At the r²SCAN level, HfWGa4 [F-43m] shows an enthalpy of formation of 0.1 eV per atom.